DFT results

Within a mean-field microkinetic model on r2SCAN+rVV10//rev-vdW-DF2 (worse than guessing on published processes), thermal ALD of Mo on Mo(110) using MoO2Br2 and (CH3)3CNH2 (doses: 10 Pa for 2 s then 100 Pa for 10 s, with 5 s purges) (remark: this model missed its lab check; saturation is unsure, as dense layers rebuild the surface; no growth of Mo, with solid MoBr2 favoured; that may be false, as this functional puts deposition too far uphill) is found to have a net Mo deposition per ALD cycle at 100 °C of 0.00 atoms/nm².
thermal ALD of Mo3Si on Si-terminated Mo3Si(110) from Mo(CO)6, then SiCl4, then H2 (doses: 10 Pa for 2 s then 100 Pa for 10 s then 100 Pa for 10 s, with 5 s purges) was studied in a mean-field microkinetic model on r2SCAN+rVV10//rev-vdW-DF2 (worse than guessing on published processes) (remark: this model missed its lab check; growth from the precursor alone may be false; the model has no sink for the precursor's carbon, so any that stays limits growth; no growth of Mo3Si; that may be false, as this functional puts deposition too far uphill; not yet steady), where its net Mo deposition per ALD cycle at 100 °C equals 0.00 atoms/nm² and its net Si deposition per ALD cycle at 100 °C equals 0.00 atoms/nm².
Within a mean-field microkinetic model on rev-vdW-DF2 (worse than guessing on published processes), thermally driven ALD of MoSi2 on Si-terminated tetragonal-phase MoSi2(112) with Mo((CH3)3CN)2(N(CH3)2)2 in the first half-cycle and SiH2I2 in the second (doses: 10 Pa for 2 s then 100 Pa for 10 s, with 5 s purges) (remark: this model missed its lab check; growth from the precursor alone may be false; the model has no sink for the precursor's carbon, so any that stays limits growth; saturation is unsure, as dense layers rebuild the surface; no growth of MoSi2, with solid Si3N4 favoured; that may be false, as this functional puts deposition too far uphill) is found to have a net Mo deposition per ALD cycle at 100 °C of 0.00 atoms/nm², a net Si deposition per ALD cycle at 100 °C of 0.00 atoms/nm², a net Mo deposition per ALD cycle at 400 °C of 0.0058 atoms/nm² and a net Si deposition per ALD cycle at 400 °C of 0.012 atoms/nm².